Calculated properties

crystal	case	theory	remark	result
amorphous Ga-Zn oxide (Ga:Zn = 1:5)	O atom (bonded to 4 Zn; 2.94 Å from the defect) at an O vacancy holding one H (charge +1; as H on metal; the missing O was bonded to 4 Zn; nearest metals Zn at 1.7 Å, Zn at 2.1 Å, Zn at 2.8 Å, Zn at 3.2 Å and Zn at 3.6 Å)	LAK on r2SCAN geometries	such values missed their lab check; a learned potential made the glass; includes a lasting rearrangement of the glass	C_Q(¹⁷O) -1.90 MHz
low-density amorphous InGaZnO4 (5.24 g/cm³)	O atom (bonded to 1 In, 1 Ga and 1 Zn; 3.29 Å from the defect) at an O vacancy holding one H (charge -1; as H on metal; the missing O was bonded to 2 Ga and 1 Zn; nearest metals Ga at 1.8 Å, Ga at 1.9 Å, Zn at 2.4 Å, Zn at 3.1 Å and Zn at 3.3 Å)	LAK on r2SCAN geometries	such values missed their lab check; a learned potential made the glass; metals trap two of the electrons, and in HSE06 such forms are almost never as stable as charge +1	C_Q(¹⁷O) 4.38 MHz
amorphous In-Ga-Zn-O (In:Ga:Zn = 1:1:2)	O atom (bonded to 1 Ga and 2 Zn; 3.56 Å from the defect) at interstitial H (charge +1; as a hydroxyl; nearest metals Zn at 2.6 Å, In at 2.6 Å, In at 2.8 Å, Zn at 2.8 Å and Ga at 3.0 Å)	LAK on r2SCAN geometries	such values missed their lab check; a learned potential made the glass	C_Q(¹⁷O) 4.03 MHz
In-Zn-O in the amorphous phase (In:Zn at. ratio 1:1)	O atom (bonded to 3 In and 1 Zn at 2.02 to 2.19 Å), defect-free, quenched sample 3	r2SCAN with semicore states	such values missed their lab check; a learned potential made the glass	C_Q(¹⁷O) -3.01 MHz
amorphous In-Ga-Zn oxide (In:Ga:Zn = 10:1:1)	O atom (neighbours Ga at 1.89 Å (which has 4 O), Zn at 2.17 Å (4 O), In at 2.18 Å (5 O), In at 2.32 Å (5 O); 2.42 Å from the defect) at an O vacancy (charge +2; the missing O was bonded to 2 In, 1 Ga and 1 Zn; nearest metals Zn at 1.9 Å, In at 2.3 Å, In at 2.5 Å, Ga at 2.5 Å and Ga at 3.6 Å)	r2SCAN	such values missed their lab check; a learned potential made the glass	C_Q(¹⁷O) -3.16 MHz; quadrupolar asymmetry 0.17
amorphous In-Ga-Zn oxide (In:Ga:Zn = 1:1:4)	O atom (bonded to 1 In and 3 Zn at 1.95 to 2.26 Å), defect-free, quenched sample 4	r2SCAN with semicore states	such values missed their lab check; a learned potential made the glass	C_Q(¹⁷O) -2.15 MHz
In-Zn-O in the amorphous phase (In:Zn at. ratio 1:3)	O atom (bonded to 1 In and 3 Zn; 2.81 Å from the defect) at an O vacancy (charge +2; the missing O was bonded to 4 Zn; nearest metals Zn at 2.4 Å, Zn at 2.5 Å, Zn at 2.5 Å, Zn at 2.6 Å and Zn at 2.8 Å)	HSE06 on r2SCAN geometries	such values missed their lab check; a learned potential made the glass; the sign means little, as η is near 1	C_Q(¹⁷O) 1.60 MHz
In-Zn-O in the amorphous phase (In:Zn at. ratio 5:1)	O atom (bonded to 4 In; 3.08 Å from the defect) at interstitial H (charge -1; as H on metal; nearest metals In at 1.9 Å, In at 1.9 Å, Zn at 2.8 Å, Zn at 2.9 Å and In at 3.1 Å)	HSE06 on r2SCAN geometries	such values missed their lab check; a learned potential made the glass; usually not the lowest form at this charge; includes a lasting rearrangement of the glass	C_Q(¹⁷O) 3.06 MHz